{"compound": "2H-VSe2", "space_group": "P63/mmc", "system": "double counting: following, kelvin: 600, wavelength: 633", "method": "r²SCAN+DMFT at 600 K with a U on the anions", "remark": "as a metal, which may be false", "calculated paramagnetic-state gap in the dynamical mean-field theory calculation of optical properties [eV]": 0.0, "reflectance at a wavelength of 633 nm from dynamical mean-field theory [%]": 31, "optical absorption coefficient α at λ = 633 nm (DMFT) [per μm]": 18.7, "optical spectral weight ratio SW_DMFT/SW_band (0.5 eV cutoff) [%]": 72, "solar absorptance αs of the smooth metallic surface (DMFT) [%]": 63, "visible light transmittance of a 10 nm metal film (DMFT) [%]": 45}
{"compound": "Ni2GaS3", "space_group": "Cc", "system": "double counting: fixed, kelvin: 600, wavelength: 633", "method": "r²SCAN+DMFT at 600 K with no U on the anions and a fixed double counting", "calculated paramagnetic-state gap in the dynamical mean-field theory calculation of optical properties [eV]": 0.0, "solar absorptance αs of the smooth metallic surface (DMFT) [%]": 61}
{"compound": "La2Ni9Al", "space_group": "Cmmm", "system": "double counting: fixed, kelvin: 600, wavelength: 633", "method": "r²SCAN+DMFT at 600 K with a fixed double counting", "calculated paramagnetic-state gap in the dynamical mean-field theory calculation of optical properties [eV]": 0.0, "reflectance at a wavelength of 633 nm from dynamical mean-field theory [%]": 62, "optical absorption coefficient α at λ = 633 nm (DMFT) [per μm]": 76.5, "optical spectral weight ratio SW_DMFT/SW_band (0.5 eV cutoff) [%]": 92, "solar absorptance αs of the smooth metallic surface (DMFT) [%]": 37, "visible light transmittance of a 10 nm metal film (DMFT) [%]": 23}